DFT results

Compound	System	Functional	Remark	Minimum H-Cu internuclear distance [Å]	Mean Bader charge on solute H [e]	Mean volume of the Voronoi polyhedra centred on solute hydrogen atoms [Å³]
H at the asymmetric 52.2° grain boundary (3 4̄ 0)/(2 1̄1 10) (Σ75) in fcc Cu	lowest arrangement found, 8.34 solute atoms per nm²	DFT (r2SCAN)	a lower structure may exist	1.67	-0.30	7.8